Li2AuGa (space group F-43m), (110) surface by r2SCAN meta-GGA => electron work function 3.81 eV
intermetallic Ho6NiBi2 (space group P-62m) by r2SCAN meta-GGA (remark: 4f moments left out) => total magnetic moment per atom 0.44 μ_B/atom
zirconium zinc oxide Zr3Zn2O (space group P4_132), P at an interstitial site by r2SCAN meta-GGA => E_b of one added P atom 0.01 eV, volume change on inserting one P atom 17.3 Å³, total magnetic moment of the cell with one extra P atom relative to the pristine cell -3.31 Bohr magnetons
ordered CdSnSb1.5P0.5 (space group C2) by r2SCAN+rVV10 => atomic volume 31.8 Å3/atom
spiroffite (Mn2Te3O8) by r2SCAN+U => OH adsorption free energy 0.65 eV
intermetallic ZrAu2 (space group I4/mmm) by r2SCAN meta-GGA (remark: the magnetic order is undecided) => largest atomic magnetic moment 0.18 Bohr magnetons, magnetization 0.06 T, absolute value of the spin polarization at E_F 37 %, E(lowest non-FM order) − E(FM) -1 meV per magnetic atom
manganese nitride Mn3N (space group P6_322) by r2SCAN meta-GGA => bulk modulus B 92 GPa
CaAgF4 (space group I4/mcm) by r2SCAN meta-GGA => E_form -2.80 eV atom⁻¹
Mg3ZnFe4P16O48 (space group P2) by r2SCAN+U => bulk modulus B 69 GPa
Zr5CuBi3 (space group P63/mcm), (0001) surface by r2SCAN+rVV10 => surface energy 1.53 J m-2
magnesium palladium silicide MgPd5Si (space group P4/mmm) by r2SCAN meta-GGA => bulk modulus B 155 GPa
LiBC (space group P63/mmc) by r2SCAN+rVV10 => shear modulus of elasticity 142 GPa, tensile modulus 328 GPa
inverse spinel NFO (space group Imma) by HSE06 hybrid DFT => calculated smallest valence-to-conduction band separation at the same k-point 3.12 eV, D_calc 5.38 g/cm³, signed distance to the hull of all other phases (positive above) -42 meV atom⁻¹; vs expt.: NiFe2O4 (spinel, Fd-3m): density = 5.38 g/cm³ (X-ray density)
(210) CuAu-ordered GaAs0.5P0.5 surface by r2SCAN meta-GGA => surface energy 0.99 J m-2
cesium niobium indium arsenide Cs13Nb2In6As10 (space group P-1) by r2SCAN+rVV10 => D_calc 4.83 g/cm³, signed distance to the hull of all other phases (positive above) 14 meV atom⁻¹, E_coh per atom 2.90 eV atom⁻¹; vs expt.: density = 4.874 g/cm³ (triclinic, calculated from X-ray cell)
calcium gallium chromium fluoride Ca8GaCr7F40 (space group P-1) by r2SCAN+U (remark: the magnetic order is undecided) => largest atomic magnetic moment 2.38 Bohr magnetons, magnetization 0.04 T, E(lowest non-FM order) − E(FM) -2 meV per magnetic atom
TiGeSb (space group P4/nmm) by r2SCAN meta-GGA => total magnetic moment per atom 0.00 μ_B/atom
magnesium iron niobium oxide Mg2FeNb2O8 (space group C2/c) by r2SCAN meta-GGA (remark: the magnetic order is undecided) => total magnetic moment per atom 0.31 μ_B/atom
yttrium silicide Y8Si11 (space group Imm2) by r2SCAN meta-GGA => atomic volume 20.5 Å3/atom
YNi2P2 (space group I4/mmm) by r2SCAN meta-GGA => E_form -1.09 eV atom⁻¹
gallium molybdenum oxide GaMoO3 (space group P2_1/m), (001) face by r2SCAN+U+rVV10 => ionisation energy 5.68 eV
zirconium nitride Zr5N6 (space group C2/m) by RPBE => E_ads(H) from RPBE -0.21 eV, OH adsorption energy (RPBE) -0.986 eV, RPBE adsorption energy difference ΔE_H − ΔE_OH 0.77 eV
potassium tetraperoxoniobate(V) (space group I-42m) by r2SCAN meta-GGA => D_calc 3.12 g/cm³, signed distance to the hull of all other phases (positive above) 96 meV atom⁻¹, E_coh per atom 4.16 eV atom⁻¹
Ti4Cd2N (space group Fd-3m), (110) surface by r2SCAN meta-GGA => surface energy 1.39 J m-2